Formula & Space group & Case & Functional & Result \\
\hline
(11$\bar{1}$) monoclinic Ru$_{2}$MgLa$_{2}$ surface & C2/c, monoclinic & - & r2SCAN & work function 2.76 eV \\
monoclinic ordered CuAlSe$_{1.5}$S$_{0.5}$ & C2, monoclinic & - & HSE06 & computed least direct gap 2.46 eV; computed band gap with spin-orbit coupling 2.44 eV; density 4.43 g/cm³; energy above competing phases 5 meV/atom \\
rhombohedral SnTi$_{3}$Y$_{4}$O$_{14}$ & R$\bar{3}$m, rhombohedral & - & DD-RSH-CAM with spin-orbit coupling & computed excess of the least direct gap over the band gap by DD-RSH-CAM 0.05 eV \\
hexagonal CuFe$_{3}$Hf$_{2}$ & P6$_{3}$/mmc, hexagonal & - & r2SCAN & mean energy of a set of vacancies 2.44 eV \\
triclinic BaBS$_{3}$ & P1, triclinic & - & r2SCAN+rVV10 & energy of formation -1.28 eV per atom \\
(100) tetragonal AlInZnS$_{4}$ surface & I$\bar{4}$, tetragonal & - & r2SCAN+rVV10 & surface energy 0.74 J/m² \\
NbGaSi & Cmcm & (101) surface & r2SCAN & work function 4.26 eV \\
(103) tetragonal ZnCeGeO surface & P4/nmm, tetragonal & - & r2SCAN & work function 3.88 eV \\
rhombohedral GaScZnO$_{4}$ & R3m, rhombohedral & - & r2SCAN & bulk modulus 185 GPa \\
monoclinic Rh$_{3}$FeSb$_{8}$ & P2/m, monoclinic & - & r2SCAN & density 8.35 g/cm³; energy above competing phases 79 meV/atom; cohesive energy 3.79 eV/atom; states at Fermi level 0.23 per eV per atom \\
cubic PuGe$_{3}$ & Pm$\bar{3}$m, cubic & - & r2SCAN & energy of formation -0.39 eV per atom \\
tetragonal ReZnSr$_{2}$O$_{6}$ & I4/m, tetragonal & neutral O vacancy (V$_{\mathrm{O}}$), O-rich regime & r2SCAN & defect formation energy 4.41 eV \\
monoclinic BiAg$_{3}$Se$_{4}$ & P2/c, monoclinic & - & r2SCAN+rVV10 & energy of formation -0.12 eV per atom \\
tetragonal Ni$_{3}$Ta$_{2}$ & I4/mmm, tetragonal & - & r2SCAN & net moment 0.21 μB per atom \\
(0001) hexagonal Mo$_{4}$Zr$_{9}$B surface & P6$_{3}$/mmc, hexagonal & - & r2SCAN & work function 3.33 eV \\
(100) monoclinic BiRhSb surface & P2$_{1}$/c, monoclinic & - & RPBE & adsorption energy of CO by RPBE -1.23 eV; adsorption energy of COOH by RPBE -0.25 eV; adsorption energy of CO less that of COOH by RPBE -0.98 eV \\